{"compound": "Au adatom on free-standing monolayer 2H-WTe2", "method": "r2SCAN+rVV10", "remark": "such values missed their lab check", "ε(+/0) − Ev [eV]": 0.00, "Ec − ε(+/0) [eV]": 1.18, "ε(+1/0) vs. vacuum [eV]": -4.88, "ε(0/-) − Ev [eV]": 0.99, "Ec − ε(0/-) [eV]": 0.18, "ε(0/-1) vs. vacuum [eV]": -3.88}
{"compound": "polar orthorhombic ZrO2", "system": "Pt(i) center", "method": "DD-RSH-CAM", "remark": "a lower state may be missing; spin-orbit coupling matters here, and is left out; less sure for a partly filled d or f shell; this method missed its lab check", "ε(4+/2+) − Ev [eV]": 2.44, "Ec − ε(4+/2+) [eV]": 4.02, "ε(2+/0) − Ev [eV]": 3.78, "Ec − ε(2+/0) [eV]": 2.69}
{"compound": "3C-SiC", "space_group": "F-43m", "system": "vanadium (V, which isn't a vacancy) on Si's site", "method": "DD-RSH-CAM", "remark": "less sure for a partly filled d or f shell; a lower state may be missing; this method missed its lab check", "ε(+/0) − Ev [eV]": 1.10, "Ec − ε(+/0) [eV]": 1.34, "ε(0/-) − Ev [eV]": 1.91, "Ec − ε(0/-) [eV]": 0.53}
{"compound": "single N-for-O substitution in amorphous-phase In2O3", "system": "at an O site with original In–O bond lengths of 2.12, 2.13, 2.26 and 2.36 Å", "method": "DFT (r2SCAN)", "remark": "a learned potential made the glass; not checked against measurements, and a related check on crystals missed; one site in one model", "ε(+/-) − Ev [eV]": 0.61}